DFT results

r2SCAN with HSE06 band edges predicts that Cr at the Zn position in chalcopyrite ZnSiP₂ (space group I4̄2d, no. 122) has an unpaired-spin count for q = +1 of 3, an unpaired-spin count for q = 0 of 4 and an unpaired-spin count for q = -1 of 5.
DFT (r2SCAN) gives a tellurium divacancy in CdTe a metastable transition level (4+/3+) above E_v of 0.32 eV, a metastable triple donor level (3+/2+) above E_v of -0.17 eV, a metastable double donor level (2+/+) above E_v of 0.96 eV and a metastable donor level (+/0) above E_v of 0.57 eV.
r2SCAN+rVV10 with HSE06 band edges predicts that the Se vacancy in CdYCsSe₃ (space group Cmcm, no. 63) (8f lattice site located at 0, 0.38, 0.54) (remark: further charges may be stable) has an unpaired-spin count for q = +2 of 0.00, an unpaired-spin count for q = +1 of 1 and an unpaired-spin count for q = 0 of 0.00.
DD-RSH-CAM predicts that a Sn antisite on the Zn site in ordered inverse spinel SnZn₂O₄ (space group P4₁22, no. 91) (Wyck. 4a, frac. coords. 0 0.22 0) (remark: further charges may be stable) has a double donor level (2+/+) above E_v of 4.70 eV, a double donor level (2+/+) below E_c of 0.11 eV, a donor level (+/0) above E_v of 4.78 eV and a donor level (+/0) below E_c of 0.03 eV.
DFT (r2SCAN) predicts that the (0 0 1) face of AlMg₂AgS₄ (space group I4̄2m, no. 121) (outermost layer a half-occupied layer of Mg, subsurface 2 S, from the bulk band edges) has an electron affinity of 4.31 eV.
r2SCAN+U gives the (0 1 0) face of Li₂MnS₂O₈ (space group P2₁/c, no. 14) (outermost layer O (out of LiO₂), subsurface SO, LiO (out of LiO₂) and O, from the bulk band edges) an electron affinity of 2.73 eV.
r2SCAN+rVV10 gives IrNi₂Se₆ (space group C2/m, no. 12) a centre-to-centre layer separation in the crystal of 5.00 angstrom and a shortest distance between atoms in adjacent layers of 3.25 angstrom.
DFT (r2SCAN) predicts that dilute B at the Si position in PtSc₃Si₃ (space group Pnma, no. 62) has an enthalpy of dissolution per solute atom at saturation of 0.64 eV and a relaxation volume ΔV_rel of -9.1 Å³ per solute atom.